Calculated properties

Li2H8AsPC2O6 (P2_1, #4)
functional: LDA
remark: doubtful: it includes the strain energy of another functional's geometry
energy of mixing from LiH4PCO3 and LiH4AsCO3 in the P21/c structure: 0.812 meV/atom